First-principles data

compound & system & theory & remark & result \\
\hline
CH$_3$CH$_2$CH$_2$CH adspecies on the Si termination of NbSi$_2$(10-12) & - & RPBE//rev-vdW-DF2 & the same calculation in rev-vdW-DF2 missed its lab check & formation energy (reference species: CH$_4$(g), H$_2$(g)) 3.50 eV \\
two-terminal structure with fcc Cu(111) leads joined by a bcc Nb(110) film of 4 atomic layers & bottom/middle/top, surface cell ratio 14:10:14, ε$_{max}$ = 2.1%, in-plane rotation of close-packed rows between adjacent crystals 9° (lower interface), 9° (upper interface), leads co-oriented & PBEsol + Landauer transport & the same calculation in r2SCAN missed its lab check on sharp joins of pure metals; an idealized interface & RA 1.00 fΩ m²; electron reflection coefficient R (mean) 52.8 %; area-normalized Landauer conductance 0.5268 ×10¹⁵ S/m² \\
O vacancy near the amorphous HfO$_2$/amorphous InGaZnO$_4$ interface & 5.2 Å deep in the a-InGaZnO$_4$ layer measured from interface 2, bonded to 1 Ga and 2 In & HSE06 hybrid DFT & one site in one model; a metastable level; the glass itself may hold the carrier; includes a wider rearrangement of the stack; not converged with the cell's size; this method missed its lab check & Fermi level above the amorphous InGaZnO$_4$ VBM at which charge states +1 and 0 have equal formation energy 1.89 eV; E$_C$ − E$_t$ (+1/0, a-InGaZnO$_4$) 0.74 eV; Fermi level above the amorphous HfO$_2$ VBM at which charge states +1 and 0 have equal formation energy 1.33 eV; E$_C$ − E$_t$ (+1/0, a-HfO$_2$) 4.22 eV \\
the product complex of the gas-phase protolysis InCl3 + HI → InCl2I + HCl & singlet & ωB97M-V//ωB97X-D3(BJ) & not checked against measurements & H$_{rel}$ (298 K, separated reactants as zero) -59.3 kJ/mol \\
Cu2O(100) with 5.6 bridging OH per nm² (a model of copper's native oxide) & butanal adsorbed, 1.43 nm² cell, gas at 10 Pa & transition-state theory on r2SCAN+rVV10 & not checked against measurements & log10 θ$_{eq}$ of the intact molecule at 250 °C, neglecting reactions -6.2 \\
clean Ru(0001) surface & acetylacetone (enol) adsorbed, 1.01 nm² surface unit cell & r2SCAN+rVV10 & - & shift in the slab cell's dipole moment caused by adsorption (positive end towards vacuum counted as positive) 0.64 e Å; adsorption-induced change in work function, ΔW -1.20 eV; ZPE correction to the adsorption energy -0.07 eV; adsorption entropy from harmonic vibrational frequencies at 250 °C and 1 bar -228 J/(mol K) \\
8-formula-unit anatase TiO$_2$ cell containing 2 In_Ti and 2 F_O & lowest-energy configuration in the search, zero-stress geometry, symmetry P-421m, a ≤ b along the parent anatase axes & GGA-PBEsol & not checked against measurements & unit-cell dimension a 3.805 Å; length of lattice vector b 3.805 Å; length of lattice vector c 10.241 Å; unit-cell volume per formula unit (V/Z) 37.07 Å3 \\
amorphous In-Ga oxide (In:Ga = 1:2) & O atom (bonded to 1 In and 2 Ga at 1.83 to 2.44 Å), defect-free, quenched sample 2 & r2SCAN meta-GGA & such values missed their lab check; a learned potential made the glass & ¹⁷O C_Q 4.62 MHz; EFG tensor asymmetry 0.54 \\
a-InGaZnO (In:Ga:Zn = 1:3:2) & Ga atom (with a share of the trapped electrons; neighbours O at 1.88, 1.89 and 1.90 Å; nearest metal Ga at 2.48 Å; 1.66 Å from the defect) at an O vacancy holding one H (charge -1; as H on metal; the missing O was bonded to 1 In and 2 Ga; nearest metals Ga at 1.5 Å, Ga at 1.7 Å, In at 2.7 Å, Zn at 3.1 Å and In at 3.5 Å) & HSE06 on r2SCAN geometries & such values missed their lab check; a learned potential made the glass; metals trap two of the electrons, and in HSE06 such forms are almost never as stable as charge +1 & ⁷¹Ga quadrupole coupling C_Q (eQV_zz/h) -20.7 MHz; EFG tensor asymmetry 0.27 \\
O interstitial in amorphous In-Ga-Zn-O (In:Ga:Zn = 4:2:3) & E$_F$ = E$_{CBM}$, μ = ½E(O$_2$) & HISS & a learned potential made the glass; not checked against measurements, and a related check on crystals missed & σ of the defect formation energy E^f over all sampled sites for q = 0 0.23 eV; σ of the defect formation energy E^f over all sampled sites for q = -2 0.59 eV \\
dissociation of adsorbed Al(CH$_3$)I$_2$ into adsorbed Al(CH$_3$)I and I on Mo(321) & - & RPBE//rev-vdW-DF2 & no saddle, as the path falls straight to the products; a reactant or product has no intact minimum & barrier along the proposed path, relative to the gas-phase reactant -1.81 eV \\
•N≡Ga3 center near the SiO$_2$ interface with polar GaN surfaces & 0.8 Å into the GaN from interface 2, the N face, (000-1), of GaN against SiO2, total charge 0, reaction: N-H → bare N + H on a nearby anion & HSE06 + transition-state theory with a kT/h prefactor & one path at one site in one model; not checked against measurements & decadic logarithm of the forward rate constant in 1/s, corrected for zero-point energy, at 125 °C -3.0; decadic logarithm of the forward rate constant in 1/s, corrected for zero-point energy, at 400 °C 3.7 \\